2×1-reconstructed Si(001), otherwise H-terminated, reaction PH3(g) → PH2* + H* (dissociative adsorption; PH2 goes to the Si atom and H to the Ge atom) at the two atoms of one dimer (bare Si and bare Ge), periodic surface cell, 2.36 nm² by RPBE//r2SCAN+rVV10 (remark: not checked against measurements) -> adsorption energy before reaction (negative if bound) -0.63 eV, reaction energy (from the separated reactants to the product) -1.45 eV
OH-terminated a-HfO2, 6.7 OH/nm², etch step HF(g) → F (on 1 Hf) + H (on 1 O) (HF splitting its H-F bond, starting over Hf and O), 1.19 nm^2 surface supercell by rev-vdW-DF2//r2SCAN+rVV10 (remark: not checked against measurements; one patch of a glass that a learned potential made) -> adsorption energy before reaction (negative if bound) -0.82 eV, reaction energy (from the separated reactants to the product) -0.89 eV
clean GaN(10-10), reaction NH2N(CH3)2(g) → NH2* + N(CH3)2* (dissociative adsorption; NH2 goes to the N atom and N(CH3)2 to the Ga atom) at two top atoms that surface each other across a trough (bare Ga and bare N), 1.32 nm² cell by HSE06-D3(BJ)//r2SCAN+rVV10 (remark: not checked against measurements) -> adsorption energy before reaction (negative if bound) -2.29 eV, reaction energy (from the separated reactants to the product) -1.61 eV
hydroxylated monoclinic ZrO2(-111), with 2.3 terminal OH, 2.3 bridging OH and 2.3 H2O per nm², reaction O-H* + Hf(NEtMe)4 → O-Hf(NEtMe)3* + HNEtMe (first ligand exchange), 1.33 nm² cell by HSE06-D3(BJ)//r2SCAN+rVV10 (remark: not checked against measurements; other bonds change too) -> adsorption energy before reaction (negative if bound) -1.65 eV
bare Si(001)-2×1 surface, reaction PH3(g) → PH2* + H* (dissociative adsorption) at the two atoms of one dimer (bare Si and bare Si), periodic surface cell, 2.36 nm² by r2SCAN+rVV10 (remark: not checked against measurements) -> adsorption energy before reaction (negative if bound) -1.30 eV, reaction energy (from the separated reactants to the product) -2.39 eV
β-Si3N4(0001) with NH2 at 6.0 × 10¹⁴ cm⁻² and NH at 6.0 × 10¹⁴ cm⁻², reaction N-SiH3* + N → N-SiH2* + NH (hydrogen abstraction by a radical; following N-H* + SiH3(NiPr2) → N-SiH3* + HNiPr2; the grafted Si is bonded to one NH of the surface), slab area 1.50 nm² per cell by rev-vdW-DF2//r2SCAN+rVV10 (remark: not checked against measurements; no other adsorption site was searched) -> adsorption energy before reaction (negative if bound) -0.15 eV
hydroxylated α-cristobalite SiO2(101) with 4.9 single silanols per nm², reaction O-SiMe3* + Si2Cl6 → O-Si(SiCl3)Cl2* + SiMe3Cl (inhibitor's displacement; following O-H* + SiMe3(NMe2) → O-SiMe3* + HNMe2; the grafted Si is bonded to one O of the surface; SiCl3 = trichlorosilyl), periodic surface cell, 1.63 nm² by HSE06-D3(BJ)//r2SCAN+rVV10 (remark: not checked against measurements) -> adsorption energy before reaction (negative if bound) -0.76 eV, reaction energy (from the separated reactants to the separated products) -0.39 eV, reaction energy (from the separated reactants to the adsorbed products, before desorption) -0.96 eV, desorption energy of the gaseous product 0.57 eV
hydroxylated α-Al2O3(0001), with 15.3 bridging OH per nm², reaction O-SiMe2(NMe2)* + H2O → O-SiMe2(OH)* + HNMe2 (co-reactant's ligand exchange; following O-H* + SiMe2(NMe2)2 → O-SiMe2(NMe2)* + HNMe2; the grafted Si is bonded to one O of the surface), 1.37 nm² cell by RPBE//r2SCAN+rVV10 (remark: not checked against measurements) -> adsorption energy before reaction (negative if bound) -0.24 eV, reaction energy (from the separated reactants to the separated products) -0.72 eV, reaction energy (from the separated reactants to the separated products, at the best site found) -0.93 eV, reaction energy (from the separated reactants to the adsorbed products, before desorption) -0.63 eV, desorption energy of the gaseous product -0.09 eV
clean Ge(001)-2×1 at an in-plane strain of +1.5%, reaction BH3(g) → BH2* + H* (dissociative adsorption) at the two atoms of one dimer (bare Ge and bare Ge), periodic surface cell, 2.64 nm² by HSE06-D3(BJ)//r2SCAN+rVV10 (remark: not checked against measurements) -> adsorption energy before reaction (negative if bound) -1.47 eV
4H-SiC(0001) covered with H, reaction AlCH3(g) + H* → AlH(CH3)* (insertion in a surface bond) at a surface Si atom, periodic surface cell, 0.98 nm² by HSE06-D3(BJ)//r2SCAN+rVV10 (remark: not checked against measurements) -> adsorption energy before reaction (negative if bound) -0.42 eV, reaction energy (from the separated reactants to the product) -1.49 eV